Simulation summary

1. Ba3LaTe6Y2 in C2/m: r2SCAN+rVV10 Te 5s orbital occupancy per atom 1.7, centre of gravity of the occupied Te 5s states with respect to the Fermi energy -12.13 eV, Te 5p orbital occupancy per atom 4.9, centre of gravity of the occupied Te 5p states with respect to the Fermi energy -3.85 eV
2. MnTe4V2 in C2/m: r2SCAN Te 5p orbital occupancy per atom 4.6, centre of gravity of the occupied Te 5p states with respect to the Fermi energy -3.21 eV